Compound	Case	Method	Remark	Result
Si$_{28}$B$_{6}$P$_{4}$O$_{75}$ model of BPSG with three B and two P for every 14 Si	reaction Si-O + NH3 → Si-NH2 + H-O of one molecule with one Si-O bond, at one 1.61 Å bond picked as typical, with the attacked Si bonded to 4 O, and the leaving O to 2 Si at an angle of 139° to the bond	PBE0-D3(BJ) on r2SCAN+rVV10 geometries	the glass is a bond-switching model	computed E$_{g}$(Γ) before the molecule arrives 7.81 eV; computed band gap E$_{g}$ of the simulation cell (Γ point, pre-reactive complex) 6.48 eV; computed E$_{g}$(Γ) of the product cell 7.68 eV
SiO$_{2}$ (amorphous)	reaction Si-O + NH3 → Si-NH2 + H-O of one molecule with one Si-O bond, at one 1.63 Å bond picked as typical, with the attacked Si bonded to 4 O, and the leaving O to 2 Si at an angle of 125° to the bond	PBE0-D3(BJ) on r2SCAN+rVV10 geometries	a learned potential made the glass	computed E$_{g}$(Γ) before the molecule arrives 8.25 eV; computed band gap E$_{g}$ of the simulation cell (Γ point, pre-reactive complex) 6.45 eV; computed E$_{LUMO}$ − E$_{HOMO}$ at Γ for the TS cell 6.71 eV; computed E$_{g}$(Γ) of the product cell 7.87 eV
Hf$_{2}$Si$_{2}$O$_{5}$N$_{2}$ (amorphous)	reaction Si-N + NH3 → Si-NH2 + H-N of one molecule with one Si-N bond, at one 1.78 Å bond picked for a low transition state and for a low product, with the attacked Si bonded to 3 O and 1 N, and the leaving N to 3 Si at angles of 116° and 120° to the bond	PBE0-D3(BJ) on r2SCAN+rVV10 geometries	a learned potential made the glass	computed E$_{g}$(Γ) before the molecule arrives 4.96 eV; computed band gap E$_{g}$ of the simulation cell (Γ point, pre-reactive complex) 4.99 eV; computed E$_{LUMO}$ − E$_{HOMO}$ at Γ for the TS cell 4.97 eV; computed E$_{g}$(Γ) of the product cell 5.07 eV
Si$_{2}$N$_{2}$O (amorphous)	reaction Si-O + HF → Si-F + H-O of one molecule with one Si-O bond, at one 1.61 Å bond picked as typical, with the attacked Si bonded to 3 O and 1 N, and the leaving O to 2 Si at an angle of 122° to the bond	PBE0-D3(BJ) on r2SCAN+rVV10 geometries	a learned potential made the glass; the attacked bond doesn't fully break	computed E$_{g}$(Γ) of the product cell 5.98 eV
In$_{2}$O$_{3}$ (amorphous)	reaction In-O + HF → In-F + H-O of one molecule with one In-O bond, at one 2.05 Å bond picked for a low product, with the attacked In bonded to 5 O, and the leaving O to 3 In at angles of 100° and 141° to the bond	PBE0-D3(BJ) on r2SCAN+rVV10 geometries	a learned potential made the glass	computed E$_{g}$(Γ) before the molecule arrives 2.79 eV
amorphous MgSiO3	reaction Mg-O + HF → Mg-F + H-O of one molecule with one Mg-O bond, at one 3.05 Å bond picked as typical, with the attacked Mg bonded to 5 O, and the leaving O to 2 Si at angles of 77° and 149° to the bond	PBE0-D3(BJ) on r2SCAN+rVV10 geometries	a learned potential made the glass	computed E$_{g}$(Γ) before the molecule arrives 5.89 eV; computed band gap E$_{g}$ of the simulation cell (Γ point, pre-reactive complex) 6.25 eV
amorphous SiO$_{2}$ network averaging 1/6 OH group per Si atom (model stoichiometry Si$_{36}$O$_{75}$H$_{6}$)	reaction Si-O + HF → Si-F + H-O of one molecule with one Si-O bond, at one 1.61 Å bond picked as typical, with the attacked Si bonded to 4 O, and the leaving O to 2 Si at an angle of 156° to the bond	PBE0-D3(BJ) on r2SCAN+rVV10 geometries	the glass is a bond-switching model; the attacked bond doesn't fully break	computed E$_{LUMO}$ − E$_{HOMO}$ at Γ for the TS cell 8.11 eV; computed E$_{g}$(Γ) of the product cell 8.05 eV
amorphous SiOₓ with x = 1.5 (modelled as Si44O66)	reaction Si-Si + H2O → Si-OH + H-Si of one molecule with one Si-Si bond, at one 2.33 Å bond picked as typical, with the attacked Si bonded to 3 O and 1 Si, and the leaving Si to 1 O and 3 Si at angles of 104°, 108° and 114° to the bond	PBE0-D3(BJ) on r2SCAN+rVV10 geometries	the glass is a bond-switching model	computed E$_{g}$(Γ) before the molecule arrives 4.65 eV; computed band gap E$_{g}$ of the simulation cell (Γ point, pre-reactive complex) 4.65 eV; computed E$_{g}$(Γ) of the product cell 4.70 eV
organosilicate glass (SiCOH) with two methyl groups to three Si (modelled as Si27C18O45H54)	reaction Si-CH3 + HF → Si-F + CH4 of one molecule with one Si-CH3 bond, at one 1.83 Å bond picked as typical, with the attacked Si bonded to 3 O and 1 C, and the leaving C to 3 H and 1 Si at angles of 110°, 110° and 113° to the bond	r2SCAN+rVV10	the glass is a bond-switching model	computed E$_{g}$(Γ) before the molecule arrives 6.13 eV; computed band gap E$_{g}$ of the simulation cell (Γ point, pre-reactive complex) 6.20 eV; computed E$_{LUMO}$ − E$_{HOMO}$ at Γ for the TS cell 6.07 eV; computed E$_{g}$(Γ) of the product cell 6.14 eV
a-SiBCN containing 8 at.% H (Si$_{28}$B$_{24}$N$_{54}$C$_{8}$H$_{10}$ cell)	reaction Si-N + H2 → Si-H + H-N of one molecule with one Si-N bond, at one 1.9 Å bond picked for a low product, with the attacked Si bonded to 3 N and 1 C, and the leaving N to 1 B and 2 Si at angles of 103° and 154° to the bond	PBE0-D3(BJ) on r2SCAN+rVV10 geometries	the glass is a bond-switching model; this glass's gap and easiest reactions may be those of defects	computed E$_{g}$(Γ) before the molecule arrives 4.09 eV; computed band gap E$_{g}$ of the simulation cell (Γ point, pre-reactive complex) 4.30 eV; computed E$_{LUMO}$ − E$_{HOMO}$ at Γ for the TS cell 3.87 eV; computed E$_{g}$(Γ) of the product cell 4.28 eV
TiO$_{2}$ (amorphous)	reaction Ti-O + H2O → Ti-OH + H-O of one molecule with one Ti-O bond, at one 1.82 Å bond picked for a low product, with the attacked Ti bonded to 5 O, and the leaving O to 2 Ti at an angle of 146° to the bond	PBE0-D3(BJ) on r2SCAN+rVV10 geometries	a learned potential made the glass	computed E$_{g}$(Γ) before the molecule arrives 4.96 eV; computed band gap E$_{g}$ of the simulation cell (Γ point, pre-reactive complex) 4.89 eV
Si$_{3}$N$_{4}$ (amorphous)	reaction Si-N + H2S → Si-SH + H-N of one molecule with one Si-N bond, at one 1.78 Å bond picked for a low transition state, with the attacked Si bonded to 4 N, and the leaving N to 3 Si at angles of 108° and 112° to the bond	PBE0-D3(BJ) on r2SCAN+rVV10 geometries	a learned potential made the glass; the molecule splits at another bond first; the attacked bond doesn't fully break	computed E$_{g}$(Γ) of the product cell 4.82 eV